Computed values

## Si(110) surface with all other surface sites capped by H, reaction Si4H10(g) → Si2H5* + Si2H5* (dissociative adsorption) at two bonded surface atoms (bare Si and bare Si), surface cell area 1.25 nm²
r²SCAN+rVV10 results
remark: this method missed its lab check on barriers; a lower path may exist; crowded by its periodic images
activation barrier (from the adsorbed state): 0.53 eV
transition-state energy (relative to the separated reactants): -0.19 eV
reverse barrier: 2.40 eV
overall barrier (largest rise from any state to a later one): 0.53 eV

## otherwise clean Ge(001)-2×1 with an in-plane strain of −1.5%, reaction Cl* + H* → HCl(g) (recombinative desorption) at neighbouring atoms of two dimers in one row (Ge-Cl and Ge-H), surface cell area 2.48 nm²
rev-vdW-DF2//r²SCAN+rVV10 results
remark: r2SCAN+rVV10 missed its lab check on barriers
activation barrier: 1.11 eV
reverse barrier (from the adsorbed products): 0.02 eV
overall barrier (largest rise from any state to a later one, desorption included): 1.42 eV

## α-cristobalite SiO2(101) with 4.9 single silanols per nm², reaction O-Mo(NMe2)3* → O-MoH(NMe2)2* + MeN=CH2 (β-hydride elimination; following O-H* + Mo(NMe2)4 → O-Mo(NMe2)3* + HNMe2; the grafted Mo is bonded to one O of the surface), 1.63 nm² cell
rev-vdW-DF2//r²SCAN+rVV10 results
remark: not checked against measurements
activation barrier: 0.75 eV
reverse barrier (from the adsorbed products): 0.30 eV

## β-Si3N4(0001) with 6.0 NH2 and 6.0 NH per nm², reaction Ru(dmbd)(CO)3 → Ru(dmbd)(CO)2* + CO (neutral ligand's displacement; dmbd = 2,3-dimethylbutadiene), 1.50 nm² cell
HSE06-D3(BJ)//r²SCAN+rVV10 results
remark: not checked against measurements
activation barrier (from the adsorbed state): 1.66 eV
transition-state energy (relative to the separated reactants): 1.04 eV
reverse barrier (from an intermediate): 1.08 eV
overall barrier (largest rise from any state to a later one, desorption included): 1.66 eV

## hydroxylated α-Al2O3(0001), with 15.3 bridging OH per nm², reaction O-H* + AlCl3 → O-AlCl2* + HCl (first ligand exchange), 1.37 nm² cell
RPBE//r²SCAN+rVV10 results
remark: r2SCAN+rVV10 missed its lab check on barriers
activation barrier (from the adsorbed state): 1.05 eV
transition-state energy (relative to the separated reactants): -0.33 eV
reverse barrier (from the adsorbed products): 0.61 eV
overall barrier (largest rise from any state to a later one, desorption included): 1.05 eV

## pristine wurtzite ZnO(10-10), ligand transfer O* + Hhfac → O-H* + hfac*, which hands hfac to a top Zn atom (originally bonded to 3 O), surface unit cell of 1.34 nm²
RPBE//r²SCAN+rVV10 results
remark: not checked against measurements; a higher saddle may lie on the way; a lower path may exist; the saddle covers only a later part of the step; the saddle may be that of another motion
activation barrier (from the start of the path): 0.12 eV
transition-state energy (relative to the separated reactants): -0.99 eV
overall barrier (largest rise from any state to a later one): 0.48 eV

## 2×1-reconstructed silicon (001) surface passivated with hydrogen, reaction SnCl2(g) + H* → SnHCl2* (insertion in a surface bond) at a surface Ge atom next to Si, 2.36 nm² surface cell
HSE06-D3(BJ)//r²SCAN+rVV10 results
remark: not checked against measurements
activation barrier (from the adsorbed state): 1.47 eV
transition-state energy (relative to the separated reactants): 0.64 eV
reverse barrier: 1.53 eV
overall barrier (largest rise from any state to a later one): 1.47 eV

## ZnF2 (110) surface, ligand transfer F* + Hhfac → hfac* + HF, which hands hfac to a top Zn atom (originally bonded to 5 F), surface unit cell of 1.65 nm²
HSE06-D3(BJ)//r²SCAN+rVV10 results
remark: r2SCAN+rVV10 missed its lab check on barriers; a lower path may exist; no saddle was found; the product has a lower form
activation barrier (from the adsorbed state): 1.03 eV
overall barrier (largest rise from any state to a later one, desorption included): 1.03 eV

## hydroxylated monoclinic HfO2(001) surface with a bridging OH density of 7.6 nm⁻², reaction O-H* + ZrCp(NMe2)3 → O-Zr(C5H5)(NMe2)2* + HNMe2 (first ligand exchange), surface cell area 1.06 nm²
ωB97M-V//r²SCAN+rVV10 results
remark: r2SCAN+rVV10 missed its lab check on barriers; a lower path may exist; crowded by its periodic images
activation barrier (from the adsorbed state): 0.27 eV
transition-state energy (relative to the separated reactants): -1.28 eV
reverse barrier (from the adsorbed products): 0.59 eV

## bare C54-phase TiSi2(001), reaction BuPO3H2 → C4H10O3P* + H* (by C-H scission; BuPO3H2 = butylphosphonic acid), 1.57 nm² surface unit cell
optB88-vdW//r²SCAN+rVV10 results
remark: r2SCAN+rVV10 missed its lab check on barriers; other bonds change too; the slab has a lower form
activation barrier (from the adsorbed state): 1.41 eV
transition-state energy (relative to the separated reactants): -1.01 eV

## bare Mo(110), reaction tBuCOOH → C5H9O2* + H* (by C-H scission; tBuCOOH = pivalic acid), 1.12 nm² cell
r²SCAN+rVV10 results
remark: this method missed its lab check on barriers
activation barrier (from the adsorbed state): 0.96 eV
transition-state energy (relative to the separated reactants): -1.21 eV

## GaAs(110), with one OH on each top Ga and one H on each top As, etch step *AsH + HF(g) → F (on 1 Ga) + *AsH-H (HF splitting its H-F bond), surface unit cell of 1.35 nm²
r²SCAN+rVV10 results
remark: not checked against measurements; a higher saddle may lie on the way; the surface is metastable, as it has a lower form
activation barrier (from the adsorbed state): 1.59 eV
transition-state energy (relative to the separated reactants): 0.70 eV
reverse barrier: 0.76 eV

## bare Cu(111), reaction Ru(EtCp)(NC4H4) → Ru(EtCp)* + NC4H4* (Ru(EtCp)(NC4H4) = (ethylcyclopentadienyl)(pyrrolyl)ruthenium), 0.88 nm² cell
r²SCAN+rVV10 results
remark: this method missed its lab check on barriers; a lower, reacted state exists; crowded by its periodic images
activation barrier (from the adsorbed state): 1.33 eV

## bare TiN(100), reaction GaMe3 → C3H8Ga* + H* (by C-H scission, on the surface's metal atoms; GaMe3 = trimethylgallium), 1.16 nm² cell
RPBE//r²SCAN+rVV10 results
remark: r2SCAN+rVV10 missed its lab check on barriers
activation barrier (from the adsorbed state): 1.93 eV
transition-state energy (relative to the separated reactants): 2.05 eV

## glassy MgSiO3, reaction Mg-O + H2O → Mg-OH + H-O of one molecule with one Mg-O bond, for one 1.91 Å bond chosen for a low-energy transition state, attacked Mg bonded to 5 O, leaving O bonded to 1 Si and 2 Mg at 88° and 170° to that bond
r²SCAN+rVV10 results
remark: barely checked against measurements; a learned potential made the glass; other bonds change too; probably about 0.2 eV too low, to judge by coupled cluster on molecules; the search is unsure in glasses with a metal; includes the molecule's move from another atom, where it may react more easily; the attacked bond doesn't fully break
activation barrier (from the molecule's lowest state beside the bond): 0.58 eV

## hydrogenated amorphous silicon (a-Si:H) containing 10% hydrogen (H12Si108 supercell), reaction Si-H + HF → Si-F + H2 of one molecule with one Si-H bond, at one 1.49 Å bond picked for a low transition state, with the attacked Si bonded to H at 1.49, H at 1.49, Si at 2.30 and Si at 2.30 Å, and the leaving H to Si at 1.49 Å, the 2nd of 2 such
rev-vdW-DF2 on r²SCAN+rVV10 geometries results
remark: barely checked against measurements; a learned potential made the glass; other bonds change too; probably about 0.2 eV too low, to judge by coupled cluster on molecules; the highest of 2 saddles
activation barrier (from the molecule's lowest state beside the bond): 1.41 eV

## bare (110) face of tungsten, reaction C2H5O* → C2H5* + O* at a full inhibitor layer of ethanol (bound by EtOH → C2H5O* + ½ H2; 6.7 per nm²), 1.48 nm² surface unit cell
optB88-vdW//r²SCAN+rVV10 results
remark: r2SCAN+rVV10 missed its lab check on layers' densities and losses; a lower path may exist
activation barrier: 0.82 eV

## otherwise clean GaN(10-10), reaction NH3(g) + H* → NH2* + H2(g) (exchange with a surface group; the molecule's H atom bonds to the surface group's H atom, and the rest of the molecule stays on the surface) at a surface Ga atom, 1.32 nm² cell
HSE06-D3(BJ)//r²SCAN+rVV10 results
remark: not checked against measurements
activation barrier (from the adsorbed state): 1.94 eV
transition-state energy (relative to the separated reactants): 0.22 eV
reverse barrier (from the adsorbed products): 0.54 eV

## otherwise H-covered Si0.75Ge0.25(001)-2×1, reaction Si2H6(g) → SiH3* + SiH3* (dissociative adsorption) at the two atoms of one dimer (bare Si and bare Si), 2.41 nm² cell
HSE06-D3(BJ)//r²SCAN+rVV10 with a CCSD(T) cluster correction results
remark: r2SCAN+rVV10 missed its lab check on barriers; one random arrangement of the alloy
activation barrier (from the adsorbed state): 0.47 eV
transition-state energy (relative to the separated reactants): 0.04 eV
reverse barrier: 2.78 eV
overall barrier (largest rise from any state to a later one): 0.47 eV

## amorphous Si2N2O (1.7 NH2/nm², 3.4 OH/nm², 3.4 NH/nm²), reaction O-H* + PCl3 → O-PCl2* + HCl, 1.18 nm² surface unit cell
HSE06-D3(BJ)//r²SCAN+rVV10 results
remark: r2SCAN+rVV10 missed its lab check on barriers; its edge-sharing tetrahedra may be unusually reactive; one patch of a glass that a learned potential made; the slab has a lower form
activation barrier (from the adsorbed state): 1.07 eV
transition-state energy (relative to the separated reactants): 0.43 eV

## unpassivated clean AlAs(110) surface, reaction Mg(C5H5)2(g) → MgC5H5* + C5H5* (dissociative adsorption; MgC5H5 goes to the As atom and C5H5 to the Al atom) at two bonded surface atoms (bare Al and bare As), surface cell area 1.36 nm²
HSE06-D3(BJ)//r²SCAN+rVV10 results
remark: r2SCAN+rVV10 missed its lab check on barriers; the saddle covers only part of the step
activation barrier (from the adsorbed state): 0.07 eV
transition-state energy (relative to the separated reactants): -1.16 eV

## disordered RuO2/Ru(0001) with 3.8 OH nm⁻², a stand-in for ruthenium's native oxide, reaction SiMe3(NMe2) → C5H14NSi* + H* (by C-H scission; SiMe3(NMe2) = (dimethylamino)trimethylsilane), 1.57 nm² surface unit cell
r²SCAN+rVV10 results
remark: this method missed its lab check on barriers; includes a change of the surface's moments; includes a rearrangement of the surface; one patch of a glass that a learned potential made
activation barrier (from the adsorbed state): 1.34 eV